Calculated properties

r²SCAN gives tetragonal EuPt2As2 (P4/nmm) a Eu 5d orbital occupancy per atom of 1.8, a Eu 4f orbital occupancy per atom of 6.8, a normalized first moment of the occupied Eu 4f projected density of states about EF of -0.42 eV, a Pt 5d orbital occupancy per atom of 8.8, a normalized first moment of the occupied Pt 5d projected density of states about EF of -3.73 eV and an As 4s orbital occupancy per atom of 1.6.
r²SCAN predicts that orthorhombic La2Au3Zn5 (Ibam) has a La 5d orbital occupancy per atom of 2.5, a normalized first moment of the occupied La 5d projected density of states about EF of -2.43 eV, a La 4f orbital occupancy per atom of 0.2, a normalized first moment of the occupied La 4f projected density of states about EF of -1.87 eV, an Au 5d orbital occupancy per atom of 9.7 and a normalized first moment of the occupied Au 5d projected density of states about EF of -4.98 eV.
r²SCAN gives fcc caesium a Cs 5p orbital occupancy per atom of 6.0 and a normalized first moment of the occupied Cs 5p projected density of states about EF of -11.28 eV.
r²SCAN gives tetragonal Ba2AgPtO6 (I4/m) an O 2p orbital occupancy per atom of 5.0 and a normalized first moment of the occupied O 2p projected density of states about EF of -2.64 eV.
r²SCAN gives orthorhombic LaGa3Ge (Cmcm) a La 5d orbital occupancy per atom of 2.0, a normalized first moment of the occupied La 5d projected density of states about EF of -2.96 eV, a La 4f orbital occupancy per atom of 0.2, a normalized first moment of the occupied La 4f projected density of states about EF of -1.49 eV, a Ga 4s orbital occupancy per atom of 1.1 and a normalized first moment of the occupied Ga 4s projected density of states about EF of -6.68 eV.
r²SCAN predicts that CsLa(SeO4)2 (P-3) has a Se 4p orbital occupancy per atom of 1.4, an occupied Se 4p band centre relative to the VBM of -4.89 eV, an O 2p orbital occupancy per atom of 4.8 and an occupied O 2p band centre relative to the VBM of -1.77 eV.
r²SCAN predicts that monoclinic NiRhPd4 (C2/m) has a Ni 3d orbital occupancy per atom of 8.6, a normalized first moment of the occupied Ni 3d projected density of states about EF of -2.37 eV, a Rh 4d orbital occupancy per atom of 8.2, a normalized first moment of the occupied Rh 4d projected density of states about EF of -2.58 eV, a Pd 4d orbital occupancy per atom of 9.3 and a normalized first moment of the occupied Pd 4d projected density of states about EF of -2.87 eV.
r²SCAN gives Hf2IrIn (P4/mmm) a Hf 5d orbital occupancy per atom of 3.1, a normalized first moment of the occupied Hf 5d projected density of states about EF of -2.52 eV, an Ir 5d orbital occupancy per atom of 7.8, a normalized first moment of the occupied Ir 5d projected density of states about EF of -3.58 eV, an In 5s orbital occupancy per atom of 1.0 and a normalized first moment of the occupied In 5s projected density of states about EF of -6.22 eV.